Simulation summary

a learned potential, in random cells that it relaxed and DFT didn't predicts that Pt2GeP2S (P2_1) (pair: Ge S) has an E_ord (MLIP energies, cells relaxed with the MLIP and not DFT) of 151 meV/atom.

a learned potential, in random cells that it relaxed and DFT didn't gives Ti2Nb2V3Zn5 (P-6m2) (pair: V Zn) an E_ord (MLIP energies, cells relaxed with the MLIP and not DFT) of 64 meV/atom.

a learned potential, in random cells that it relaxed and DFT didn't predicts that Au4Ag3Pd5 (P-4m2) (pair: Ag Au) has an E_ord (MLIP energies, cells relaxed with the MLIP and not DFT) of 7 meV/atom.

a learned potential, in random cells that it relaxed and DFT didn't gives Al9In6Ca5 (R-3m) (pair: Al In) an E_ord (MLIP energies, cells relaxed with the MLIP and not DFT) of -9 meV/atom.

a learned potential, in random cells that it relaxed and DFT didn't gives Ag2PdLi2 (R-3m) (pair: Ag Pd) an E_ord (MLIP energies, cells relaxed with the MLIP and not DFT) of 19 meV/atom.

a learned potential, in random cells that it relaxed and DFT didn't gives LaCa2Na5N2 (P-3m1) (pair: Ca La) an E_ord (MLIP energies, cells relaxed with the MLIP and not DFT) of 8 meV/atom.

a learned potential, in random cells that it relaxed and DFT didn't gives Al3CuCo (P3m1) (pair: Co Cu) an E_ord (MLIP energies, cells relaxed with the MLIP and not DFT) of 14 meV/atom.

a learned potential, in random cells that it relaxed and DFT didn't gives Cs2Tl2PdSn2Te9 (Fmmm) (pair: Cs Tl) an E_ord (MLIP energies, cells relaxed with the MLIP and not DFT) of 15 meV/atom.